DFT results

1. K2Ag4S3 (space group C2/m), S vacancy, site 4i at 0.03 0 0.78: r2SCAN with HSE06 band edges (remark: further charges may be stable) transition level above valence band (+2/0) 0.31 eV, transition level below conduction band (+2/0) 0.57 eV